1. Al2Te3 (No. 109): SevenNet-l3i5 (machine-learned potential) volume 36.5 A^3/atom
2. MnCo3Ga2 (No. 164), under uniaxial strain of +2.4% in the [1-100] direction: r2SCAN mean transverse strain ε_trans -0.676 %
3. tetragonal CHN, pressure: 1 GPa: HSE06+D3 (remark: without LO-TO splitting) ω_max(Γ) 3203 cm⁻¹
4. Cd2HgZnS4 (No. 6), (001) in-plane biaxial strain of -1.5%: GLLB-SC computed minimum direct band gap 1.782 eV